Simulation summary

Compound & System & Method & Remark & Result \\
\hline
a-Al$_{2}$O$_{3}$ (7.2 OH/nm²) & reaction C2F3O2* + H2 → CF3COOH + H* at a full inhibitor layer of CF3COOH (bound by CF3COOH + OH* → C2O2F3* + H2O; 3.6 per nm²), 1.11 nm² cell, gas at 10 Pa & transition-state theory on ωB97M-V//r²SCAN+rVV10 & r2SCAN+rVV10 missed its lab check on layers' densities and losses; one patch of a glass that a learned potential made; the loss may only thin the layer; the slab has a lower form & log10 of the net rate per site in s⁻¹, ignoring competing reactions (150 °C) -20.5; log10 of the net rate per site in s⁻¹, ignoring competing reactions (250 °C) -16.0; log10 of the net rate per site in s⁻¹, ignoring competing reactions (350 °C) -13.0; log10 of the net rate per site in s⁻¹, ignoring competing reactions (450 °C) -10.9 \\
TiN(100) (clean surface) & reaction [C5H7O2]* + Ru(EtCp)2 → EtCp* + [C5H7O2]Ru(EtCp)* (Ru(EtCp)2 = bis(ethylcyclopentadienyl)ruthenium) at a full inhibitor layer of acetylacetone (enol) (bound by Hacac → C5H7O2* + ½ H2; 3.4 per nm²), 1.78 nm² cell, gas at 10 Pa & transition-state theory on r²SCAN+rVV10 & not checked against measurements; a structure isn't fully relaxed; a surface atom is drawn up, over an unknown barrier; from a constrained structure, not a true saddle; its electronic state is in doubt; the final products' energy is unknown; with estimated vibrations & log10 of the net rate per site in s⁻¹, ignoring competing reactions (150 °C) -87.1; log10 of the net rate per site in s⁻¹, ignoring competing reactions (250 °C) -70.6; log10 of the net rate per site in s⁻¹, ignoring competing reactions (350 °C) -59.4 \\
a-SiO$_{2}$ (4.1 OH/nm²) & reaction [C6H4N3]* + HfCl4 → Cl* + [C6H4N3]HfCl3 at a full inhibitor layer of benzotriazole (bound by benzotriazole + OH* → C6H4N3* + H2O; 2.1 per nm²), less one molecule per cell,, 1.45 nm² cell, gas at 10 Pa & transition-state theory on r²SCAN+rVV10 & not checked against measurements; an unconfirmed saddle; one patch of a glass that a learned potential made; the reference layer relaxed to a lower form; the slab has a lower form; with estimated vibrations & log10 of the net rate per site in s⁻¹, ignoring competing reactions (150 °C) -7.6; log10 of the net rate per site in s⁻¹, ignoring competing reactions (250 °C) -3.7; log10 of the net rate per site in s⁻¹, ignoring competing reactions (350 °C) -2.4 \\
bare Ru(0001) & reaction HfCpCl3 → C5H4Cl3Hf* + H* (by C-H scission; HfCpCl3 = trichloro(cyclopentadienyl)hafnium) at a full inhibitor layer of aniline (bound by aniline → C6H6N* + ½ H2; 1.9 per nm²), 1.57 nm² cell, gas at 10 Pa & transition-state theory on rev-vdW-DF2//r²SCAN+rVV10 & not checked against measurements; assumes that the H is carried off; with estimated vibrations & log10 of the net rate per site in s⁻¹, ignoring competing reactions (150 °C) 1.2; log10 of the net rate per site in s⁻¹, ignoring competing reactions (250 °C) 3.4; log10 of the net rate per site in s⁻¹, ignoring competing reactions (350 °C) 4.0 \\
amorphous Si3N4 with 4.3 F and 4.3 NH per nm² & reaction BuSH → SBu* + H* (by S-H scission, opening one of the surface's Si-N bonds; BuSH = butanethiol), 1.16 nm² cell, gas at 10 Pa & transition-state theory on rev-vdW-DF2//r²SCAN+rVV10 & this method missed its lab check on sticking probabilities; its edge-sharing tetrahedra may be unusually reactive; one patch of a glass that a learned potential made; the product can fall back, so it assumes a further step that takes 1 s; the slab has a lower form & log10 of the net rate per site in s⁻¹, ignoring competing reactions (150 °C) -8.3; log10 of the net rate per site in s⁻¹, ignoring competing reactions (250 °C) -9.2; log10 of the net rate per site in s⁻¹, ignoring competing reactions (350 °C) -9.9; log10 of the net rate per site in s⁻¹, ignoring competing reactions (450 °C) -10.3 \\
bare W(110) surface & reaction [C4H10O3Si]H* + MoCl5 → [C4H10O3Si]MoCl4* + HCl at a full inhibitor layer of butyltrihydroxysilane (bound by Si(nBu)(OH)3 → SiC4H11O3* + ½ H2; 5.4 per nm²), less one molecule per cell,, 1.48 nm² cell, gas at 10 Pa & transition-state theory on optB88-vdW//r²SCAN+rVV10 & not checked against measurements; an unconfirmed saddle; each molecule is taken to wait as the bound ion; the adsorbed precursor is ionized, so this holds only at about one per cell; the reference layer relaxed to a lower form; the separated products may be too high; with estimated vibrations & log10 of the net rate per site in s⁻¹, ignoring competing reactions (250 °C) -0.7; log10 of the net rate per site in s⁻¹, ignoring competing reactions (400 °C) 2.0; log10 of the net rate per site in s⁻¹, ignoring competing reactions (550 °C) 3.5 \\